First-principles data

monoclinic CaGa4O7 (space group C2/c)
functional: EV93
remark: doubtful
hole effective mass (harmonic mean over directions): 1.981 mₑ

trigonal B2Al4Sb3As3 (space group P3m1)
functional: DFT (r2SCAN)
remark: doubtful: the gap is so narrow that the bands may be inverted
hole effective mass (harmonic mean over directions): 0.262 mₑ

monoclinic Bi2O3, +2% uniaxial deformation along [100]
functional: DFT (PBEsol)
hole effective mass (harmonic mean over directions): 1.226 mₑ
strain energy: 1.150 meV per atom
σ_uniaxial (tensile > 0): 1.194 GPa

monoclinic Bi4Sb2Se9 (space group Cm)
functional: r²SCAN+D3(BJ)
hole effective mass (harmonic mean over directions): 0.276 mₑ